First-principles data

Task: estimate the rev-vdW-DF2 result for the reaction HfH(NH2)(Cp)* → HfH(NH2)* + (Cp)* on Hf/N-terminated HfN(100) (remark: a much lower path may exist; DFT didn't follow the whole path).
Answer: hafnium-carbon distance in the activated complex (bond being broken) 3.73 Å, magnitude of the imaginary vibrational wavenumber at the saddle point, slab kept rigid 93 cm-1, Q_ads^TS (Bader, net) -0.96 e and E_ZPE(TS) − E_ZPE(IS) -0.07 eV